Computed values

DFT-r2SCAN run on amorphous In-Ga-Zn oxide (In:Ga:Zn = 3:1:1), O atom (neighbours In at 2.10 Å (which has 5 O), In at 2.16 Å (4 O), In at 2.26 Å (6 O), In at 2.45 Å (6 O); 2.27 Å from the defect) at an O vacancy (charge +2; the missing O was bonded to 3 In; nearest metals In at 2.1 Å, In at 2.2 Å, In at 2.3 Å, In at 3.2 Å and In at 3.3 Å) (remark: such values missed their lab check; a learned potential made the glass) finished: oxygen-17 quadrupolar coupling C_Q = 2.89 MHz, ηQ = 0.43
HSE06 on r2SCAN geometries run on amorphous In-Ga-Zn oxide (In:Ga:Zn = 1:2:1), O atom (bonded to 1 In and 2 Ga; 3.85 Å from the defect) at interstitial H (charge +1; as a hydroxyl; nearest metals Ga at 2.3 Å, Zn at 2.4 Å, Ga at 2.5 Å, Zn at 2.7 Å and Ga at 2.9 Å) (remark: such values missed their lab check; a learned potential made the glass) finished: oxygen-17 quadrupolar coupling C_Q = 5.09 MHz
LAK on r2SCAN geometries run on amorphous In-Ga-Zn oxide (In:Ga:Zn = 5:1:6), O atom (bonded to 2 In and 2 Zn; 2.97 Å from the defect) at interstitial H (charge -1; as H on metal; nearest metals In at 1.9 Å, In at 1.9 Å, In at 2.8 Å, Zn at 3.0 Å and Zn at 3.2 Å) (remark: such values missed their lab check; a learned potential made the glass; usually not the lowest form at this charge) finished: oxygen-17 quadrupolar coupling C_Q = 3.71 MHz
HSE06 on r2SCAN geometries run on amorphous mixed oxide of indium, gallium and zinc in the atomic proportions 10:1:1, O atom (bonded to 4 In; 3.58 Å from the defect) at interstitial H (charge -1; as a hydroxyl; nearest metals In at 2.6 Å, In at 2.6 Å, In at 2.6 Å, In at 2.7 Å and In at 3.4 Å) (remark: such values missed their lab check; a learned potential made the glass; it may ionize in a larger cell; metals trap two of the electrons, and in HSE06 such forms are almost never as stable as charge +1) finished: oxygen-17 quadrupolar coupling C_Q = 3.76 MHz
DFT-r2SCAN run on a-InGaZnO4 (cooling rate 3 K/ps), O atom (of a hydroxyl; neighbours Ga at 1.87 Å (which has 4 O), Zn at 2.01 Å (4 O); H at 0.969 Å; 0.97 Å from the defect) at interstitial H (charge -1; as a hydroxyl; nearest metals Ga at 2.4 Å, Zn at 2.5 Å, Zn at 2.9 Å, Zn at 2.9 Å and Ga at 3.1 Å) (remark: such values missed their lab check; a learned potential made the glass; metals trap two of the electrons, and in HSE06 such forms are almost never as stable as charge +1) finished: oxygen-17 quadrupolar coupling C_Q = -7.03 MHz, ηQ = 0.75
LAK on r2SCAN geometries run on amorphous mixed oxide of indium, gallium and zinc in the atomic proportions 1:1:4, O atom (bonded to 1 In and 3 Zn; 3.30 Å from the defect) at an O vacancy holding one H (charge +1; as H on metal; the missing O was bonded to 4 Zn; nearest metals Zn at 2.1 Å, Zn at 2.3 Å, Zn at 2.4 Å, Zn at 2.6 Å and Zn at 3.3 Å) (remark: such values missed their lab check; a learned potential made the glass; includes a lasting rearrangement of the glass; the sign means little, as η is near 1) finished: oxygen-17 quadrupolar coupling C_Q = -1.87 MHz
HSE06 on r2SCAN geometries run on amorphous In2O3 (a-In2O3), O atom (bonded to 3 In; to 4 In without the defect; 2.84 Å from the defect) at an O vacancy holding one H (charge -1; as H on metal; the missing O was bonded to 3 In; nearest metals In at 1.8 Å, In at 1.9 Å, In at 2.2 Å, In at 3.5 Å and In at 3.5 Å) (remark: such values missed their lab check; a learned potential made the glass; it may ionize in a larger cell; metals trap two of the electrons, and in HSE06 such forms are almost never as stable as charge +1) finished: oxygen-17 quadrupolar coupling C_Q = 5.23 MHz
LAK on r2SCAN geometries run on indium gallium oxide (amorphous, 3 In per 1 Ga), O atom (bonded to 3 In; 3.92 Å from the defect) at an O vacancy (charge 0; the missing O was bonded to 4 In; nearest metals In at 1.9 Å, In at 2.1 Å, In at 2.3 Å, In at 3.0 Å and Ga at 3.2 Å) (remark: such values missed their lab check; a learned potential made the glass; it may ionize in a larger cell) finished: oxygen-17 quadrupolar coupling C_Q = 3.61 MHz
DFT-r2SCAN run on amorphous mixed oxide of indium, gallium and zinc in the atomic proportions 2:1:2, O atom (bonded to 1 In, 1 Ga and 1 Zn; 2.77 Å from the defect) at interstitial H (charge -1; as a hydroxyl; nearest metals Zn at 2.3 Å, In at 2.5 Å, Zn at 2.5 Å, In at 2.6 Å and Ga at 2.7 Å) (remark: such values missed their lab check; a learned potential made the glass; it may ionize in a larger cell; metals trap two of the electrons, and in HSE06 such forms are almost never as stable as charge +1; includes a lasting rearrangement of the glass) finished: oxygen-17 quadrupolar coupling C_Q = 5.32 MHz, ηQ = 0.41
HSE06 on r2SCAN geometries run on indium zinc oxide (amorphous, 1 In per 3 Zn), O atom (neighbours Zn at 1.86 Å (which has 4 O), Zn at 1.91 Å (4 O), Zn at 1.98 Å (4 O); 3.08 Å from the defect) at an O vacancy holding one H (charge +1; as H on metal; the missing O was bonded to 1 In and 3 Zn; nearest metals Zn at 1.9 Å, In at 2.1 Å, Zn at 2.3 Å, Zn at 2.8 Å and Zn at 3.2 Å) (remark: such values missed their lab check; a learned potential made the glass) finished: oxygen-17 quadrupolar coupling C_Q = -4.15 MHz, ηQ = 0.80
HSE06 on r2SCAN geometries run on amorphous mixed oxide of indium, gallium and zinc in the atomic proportions 4:2:3, O atom (bonded to 3 In and 1 Zn; 3.95 Å from the defect) at an O vacancy (charge 0; the missing O was bonded to 4 In; nearest metals In at 2.2 Å, In at 2.2 Å, In at 2.4 Å, In at 2.4 Å and In at 3.1 Å) (remark: such values missed their lab check; a learned potential made the glass) finished: oxygen-17 quadrupolar coupling C_Q = 3.24 MHz
LAK on r2SCAN geometries run on amorphous Ga2O3 (a-Ga2O3), O atom (bonded to 3 Ga at 1.87 to 1.97 Å) (the highest in coupling of 3 such), non-defective cell, melt-quench realization 2 (remark: such values missed their lab check; a learned potential made the glass) finished: oxygen-17 quadrupolar coupling C_Q = 5.74 MHz
HSE06 on r2SCAN geometries run on amorphous mixed oxide of indium, gallium and zinc in the atomic proportions 3:1:2, O atom (bonded to 2 In and 1 Zn; to 3 In without the defect; 3.88 Å from the defect) at an O vacancy holding two H (charge +2; as one H on metal and a hydroxyl; the missing O was bonded to 1 In, 1 Ga and 2 Zn; nearest metals Zn at 1.7 Å, Ga at 2.0 Å, Zn at 2.1 Å, In at 3.0 Å and Ga at 3.4 Å) (remark: such values missed their lab check; a learned potential made the glass; includes a lasting rearrangement of the glass) finished: oxygen-17 quadrupolar coupling C_Q = 4.73 MHz
HSE06 on r2SCAN geometries run on gallium zinc oxide (amorphous, 1 Ga per 1 Zn), O atom (bonded to 1 Ga and 3 Zn; 3.03 Å from the defect) at an O vacancy holding two H (charge 0; as two H on metals; the missing O was bonded to 2 Ga and 2 Zn; nearest metals Ga at 1.9 Å, Zn at 2.3 Å, Zn at 2.7 Å, Zn at 3.0 Å and Ga at 3.0 Å) (remark: such values missed their lab check; a learned potential made the glass) finished: oxygen-17 quadrupolar coupling C_Q = 1.98 MHz
HSE06 on r2SCAN geometries run on amorphous mixed oxide of indium, gallium and zinc in the atomic proportions 1:1:2, O atom (bonded to 2 In and 2 Zn; 3.83 Å from the defect) at an O vacancy (charge 0; the missing O was bonded to 1 In, 1 Ga and 2 Zn; nearest metals Zn at 1.6 Å, In at 1.9 Å, Zn at 2.3 Å, Ga at 2.5 Å and Zn at 3.2 Å) (remark: such values missed their lab check; a learned potential made the glass; it may ionize in a larger cell; includes a lasting rearrangement of the glass) finished: oxygen-17 quadrupolar coupling C_Q = -2.24 MHz
LAK on r2SCAN geometries run on amorphous mixed oxide of indium, gallium and zinc in the atomic proportions 2:2:1, O atom (bonded to 2 In and 2 Ga; to 2 In and 1 Ga without the defect; 3.34 Å from the defect) at interstitial H (charge -1; as a hydroxyl; nearest metals Ga at 2.7 Å, In at 2.7 Å, In at 2.8 Å, In at 2.9 Å and In at 3.1 Å) (remark: such values missed their lab check; a learned potential made the glass; metals trap two of the electrons, and in HSE06 such forms are almost never as stable as charge +1) finished: oxygen-17 quadrupolar coupling C_Q = 3.35 MHz
DFT-r2SCAN run on gallium zinc oxide (amorphous, 1 Ga per 2 Zn), O atom (bonded to 1 Ga and 2 Zn; 3.02 Å from the defect) at interstitial H (charge -1; as H on metal; nearest metals Ga at 1.5 Å, Zn at 2.2 Å, Zn at 2.3 Å, Zn at 2.9 Å and Zn at 3.4 Å) (remark: such values missed their lab check; a learned potential made the glass; usually not the lowest form at this charge) finished: oxygen-17 quadrupolar coupling C_Q = -3.58 MHz, ηQ = 0.83
LAK on r2SCAN geometries run on indium gallium oxide (amorphous, 1 In per 1 Ga), O atom (neighbours In at 2.09 Å (which has 5 O), In at 2.09 Å (5 O), In at 2.15 Å (6 O); 2.42 Å from the defect) at an O vacancy (charge +2; the missing O was bonded to 3 In and 1 Ga; nearest metals Ga at 2.0 Å, In at 2.3 Å, In at 2.5 Å, In at 2.7 Å and In at 3.3 Å) (remark: such values missed their lab check; a learned potential made the glass) finished: oxygen-17 quadrupolar coupling C_Q = 5.15 MHz, ηQ = 0.41
DFT-r2SCAN run on indium gallium oxide (amorphous, 1 In per 5 Ga), O atom (bonded to 3 Ga; 2.70 Å from the defect) at an O vacancy holding one H (charge +1; as H on metal; the missing O was bonded to 3 Ga; nearest metals Ga at 1.8 Å, Ga at 1.8 Å, Ga at 2.2 Å, Ga at 3.5 Å and Ga at 3.9 Å) (remark: such values missed their lab check; a learned potential made the glass) finished: oxygen-17 quadrupolar coupling C_Q = 5.08 MHz, ηQ = 0.40
DFT-r2SCAN run on amorphous In-Ga-Zn oxide (In:Ga:Zn = 2:1:1), O atom (bonded to 3 In and 1 Zn; 3.73 Å from the defect) at an O vacancy holding one H (charge -1; as H on metal; the missing O was bonded to 2 In and 1 Ga; nearest metals In at 1.9 Å, Ga at 2.1 Å, In at 2.3 Å, Zn at 2.7 Å and Zn at 3.2 Å) (remark: such values missed their lab check; a learned potential made the glass; it may ionize in a larger cell; metals trap two of the electrons, and in HSE06 such forms are almost never as stable as charge +1) finished: oxygen-17 quadrupolar coupling C_Q = -2.28 MHz, ηQ = 0.74
DFT-r2SCAN run on amorphous mixed oxide of indium, gallium and zinc in the atomic proportions 1:4:1, O atom (bonded to 3 Ga at 1.85 to 1.94 Å), non-defective cell, melt-quench realization 1 (remark: such values missed their lab check; a learned potential made the glass) finished: oxygen-17 quadrupolar coupling C_Q = 5.06 MHz, ηQ = 0.49
DFT-r2SCAN run on gallium zinc oxide (amorphous, 1 Ga per 5 Zn), O atom (bonded to 2 Ga and 1 Zn at 1.80 to 1.96 Å), non-defective cell, melt-quench realization 1 (remark: such values missed their lab check; a learned potential made the glass) finished: oxygen-17 quadrupolar coupling C_Q = 5.37 MHz, ηQ = 0.60
HSE06 on r2SCAN geometries run on indium zinc oxide (amorphous, 1 In per 2 Zn), O atom (bonded to 2 In and 2 Zn at 2.04 to 2.26 Å), non-defective cell, melt-quench realization 2 (remark: such values missed their lab check; a learned potential made the glass) finished: oxygen-17 quadrupolar coupling C_Q = -2.38 MHz
HSE06 on r2SCAN geometries run on amorphous mixed oxide of indium, gallium and zinc in the atomic proportions 4:1:1, O atom (bonded to 2 In and 1 Zn; to 3 In and 1 Zn without the defect; 3.83 Å from the defect) at an O vacancy holding two H (charge +2; as one H on metal and a hydroxyl; the missing O was bonded to 3 In and 1 Ga; nearest metals In at 2.2 Å, In at 2.2 Å, In at 2.3 Å, Ga at 2.4 Å and In at 3.1 Å) (remark: such values missed their lab check; a learned potential made the glass) finished: oxygen-17 quadrupolar coupling C_Q = 4.27 MHz